Simulation summary

Formula & Symmetry & Case & Functional & Remark & Result \\
\hline
monoclinic DyTb$_{2}$Cs$_{3}$S$_{6}$ & C2/m, no. 12 & - & r²SCAN+rVV10 & 4f levels left out & energy above the ground-state hull 3 meV/atom; ρ$_{calc}$ 5.16 g/cm3 \\
orthorhombic MoO$_{2}$F$_{2}$ & Cmcm, no. 63 & - & r²SCAN+rVV10 & - & exfoliation energy 23.7 meV/Å^2; exfoliation energy E$_{exf}$ 73 meV/atom; monolayer IP 9.29 eV; 1L electron affinity 5.99 eV \\
tetragonal SnZnCuAgTe$_{4}$ & I$\bar{4}$, no. 82 & strontium substituting for silver, at the defect's most favorable μ limit & r²SCAN+rVV10 with HSE06 band edges & - & energy of formation for net charge +1 with the electron chemical potential at the VBM 1.69 eV; energy of formation for net charge 0 with the electron chemical potential at the VBM 2.12 eV \\
monoclinic CaSnAs$_{2}$O$_{8}$ & C2/m, no. 12 & (11$\bar{2}$) surface plane, O termination above O & r2SCAN meta-GGA & - & out-of-plane displacement of outer oxygen atoms (positive away from the slab centre) -0.23 Å \\